DFT results

Q: What does r2SCAN ΔSCF give for a metal with a share of the trapped electrons at an O vacancy holding one H (charge -1; with two electrons trapped on metals) in amorphous In-Ga-Zn-O (In:Ga:Zn = 2:1:3) (remark: not checked against measurements; a learned potential made the glass; most sites may ionize in a larger cell; some sites include a lasting rearrangement of the glass; most sites are probably less stable than at charge +1)?
A: The 1σ of the Ga 2p CLS (N = 6 sites with Ga as that atom) is 0.26 eV.

Task: estimate the HSE06 ΔSCF on r2SCAN geometries result for a metal with a share of the trapped electrons at an O vacancy holding one H (charge -1; with two electrons trapped on metals) in amorphous In-Ga-Zn-O (In:Ga:Zn = 1:1:4) (remark: not checked against measurements; a learned potential made the glass; some sites may ionize in a larger cell; some sites include a lasting rearrangement of the glass; most sites are probably less stable than at charge +1).
Answer: 1σ of the Ga 2p CLS (N = 7 sites with Ga as that atom) 0.51 eV

Q: What does LAK ΔSCF on r2SCAN geometries give for the nearest metal to an H on metal at an O vacancy holding one H (charge -1; with two electrons trapped on metals) in amorphous oxide of Ga and Zn in the atomic ratio 1:1 (remark: not checked against measurements; a learned potential made the glass; some sites may ionize in a larger cell; some sites include a lasting rearrangement of the glass)?
A: The 1σ of the Ga 2p CLS (N = 11 sites with Ga as that atom) is 0.30 eV.

Q: What does HSE06 ΔSCF on r2SCAN geometries give for the nearest metal to an H on metal at an O vacancy holding one H (charge +1) in amorphous oxide of In and Ga in the atomic ratio 1:5 (remark: not checked against measurements; a learned potential made the glass; some sites aren't minima in HSE06; some sites include a lasting rearrangement of the glass)?
A: The 1σ of the Ga 2p CLS (N = 24 sites with Ga as that atom) is 0.36 eV.

Q: What does r2SCAN ΔSCF give for a metal with a share of the trapped electrons at interstitial H (charge -1; with two electrons trapped on metals) in amorphous InGaZnO4 of low density (5.24 g/cm³) (remark: not checked against measurements; a learned potential made the glass; most sites include a lasting rearrangement of the glass; most sites are probably less stable than at charge +1)?
A: The 1σ of the Ga 2p CLS (N = 11 sites with Ga as that atom) is 0.18 eV.

Task: estimate the LAK ΔSCF on r2SCAN geometries result for the metal atom (of those within 4 Å) whose 1s level changes most at an O vacancy (charge +2) in amorphous In-Ga-Zn-O (In:Ga:Zn = 1:3:2) (remark: not checked against measurements; a learned potential made the glass; some sites include a lasting rearrangement of the glass).
Answer: 1σ of the Ga 2p CLS (N = 14 sites with Ga as that atom) 0.22 eV, 1σ of the In 3d CLS (N = 6 sites with In as that atom) 0.45 eV and 1σ of the Zn 2p CLS (N = 13 sites with Zn as that atom) 0.55 eV